InGaZnO4 with an amorphous structure, O atom (of a hydroxyl; neighbours Zn at 1.99 Å (which has 5 O), Ga at 2.01 Å (5 O), Zn at 2.25 Å (4 O); H at 0.989 Å; 0.99 Å from the defect) at interstitial H (charge +1; as a hydroxyl; nearest metals Ga at 2.5 Å, Zn at 2.5 Å, Zn at 2.7 Å, Ga at 2.7 Å and Ga at 2.8 Å), 1 eV broadening, energies calibrated against the measured ZnO peak / r²SCAN with a full core hole (remark: such values missed their lab check; a learned potential made the glass; includes a lasting rearrangement of the glass) / O K-edge XANES onset energy at σ = 0.25 Mb: 533.72 eV / O K-edge absorption centroid position in the 528–548 eV window: 539.69 eV / E_peak (O K-edge XAS, peak 1 of 2): 536.6 eV / energy of the 2nd of 2 maxima in the oxygen K-edge X-ray absorption spectrum: 538.9 eV